Calculated properties

We ran DFT (r2SCAN) on a Zn atom (bonded to 3 O; to 4 O without the defect; 2.36 Å from the defect) at an O vacancy (charge 0; the missing O was bonded to 3 Ga and 1 Zn; nearest metals Ga at 1.6 Å, Ga at 1.7 Å, Ga at 2.1 Å, Zn at 2.4 Å and Ga at 3.1 Å) in amorphous GaZnO_x (Ga/Zn = 1/2) (remark: not checked against measurements; a learned potential made the glass; with the core hole its sign may differ) and found that its initial-state Zn 1s core-level binding energy shift relative to the Zn average in the defect-free film is 1.00 eV and its defect-induced initial-state shift in the Zn 1s binding energy of the same atom is 0.45 eV.
When a Zn atom (bonded to 4 O; 2.54 Å from the defect) at interstitial H (charge +1; as a hydroxyl; nearest metals Zn at 2.3 Å, Zn at 2.4 Å, Zn at 2.5 Å, Zn at 2.5 Å and Zn at 2.8 Å) in amorphous InZnO_x (In/Zn = 1/5) is calculated with DFT (r2SCAN) (remark: not checked against measurements; a learned potential made the glass; without the cell's charged background, about 0.2 eV higher per unit of positive charge; with the core hole its sign may differ), the initial-state Zn 1s core-level binding energy shift relative to the Zn average in the defect-free film is 0.20 eV and the defect-induced initial-state shift in the Zn 1s binding energy of the same atom is 0.23 eV.
We ran DFT (r2SCAN) on a Zn atom (bonded to 4 O; 3.85 Å from the defect) at interstitial H (charge +1; as a hydroxyl; nearest metals Ga at 2.4 Å, Zn at 2.5 Å, Ga at 2.6 Å, Zn at 3.1 Å and Zn at 3.1 Å) in amorphous GaZnO_x (Ga/Zn = 1/1) (remark: not checked against measurements; a learned potential made the glass; includes a lasting rearrangement of the glass; without the cell's charged background, about 0.2 eV higher per unit of positive charge; with the core hole its sign may differ) and found that its initial-state Zn 1s core-level binding energy shift relative to the Zn average in the defect-free film is 0.97 eV and its defect-induced initial-state shift in the Zn 1s binding energy of the same atom is -0.09 eV.